Simulation summary

- anti-Ruddlesden-Popper Sr4Sb2O, electron carriers: r2SCAN+SOC max. power factor/τ (T = 300 K) 2.6 ×10¹⁰ W/(m K² s), max. power factor/τ (T = 600 K) 7.5 ×10¹⁰ W/(m K² s), max. power factor/τ (T = 900 K) 18 ×10¹⁰ W/(m K² s)
- LiCa2C3H (P4/mbm, no. 127), electron carriers: HSE06+SOC max. power factor/τ (T = 300 K) 9.6 ×10¹⁰ W/(m K² s), max. power factor/τ (T = 600 K) 27 ×10¹⁰ W/(m K² s), max. power factor/τ (T = 900 K) 50 ×10¹⁰ W/(m K² s)
- Sn(NH2)2F2 (C2/m), holes: HSE06+SOC max. power factor/τ (T = 300 K) 33 ×10¹⁰ W/(m K² s), max. power factor/τ (T = 600 K) 55 ×10¹⁰ W/(m K² s), max. power factor/τ (T = 900 K) 67 ×10¹⁰ W/(m K² s)
- SnAuPr (P63mc, no. 186), electron carriers: r2SCAN+SOC (remark: The undoped crystal's own electrons and holes change the coefficient by 10 μV/K or more up to 10²¹ per cm³ at 300 K, up to 10²¹ at 600 K and up to 10²¹ at 900 K, and the second set's often at heavier doping and lower temperature too. Those values hang on the overlap, and on giving electrons and holes the same relaxation time. r2SCAN can close a real gap. In the DFT code and without spin-orbit coupling, HSE06 gives these bands no gap) max. power factor/τ (T = 300 K) 11 ×10¹⁰ W/(m K² s), max. power factor/τ (T = 600 K) 20 ×10¹⁰ W/(m K² s), max. power factor/τ (T = 900 K) 22 ×10¹⁰ W/(m K² s)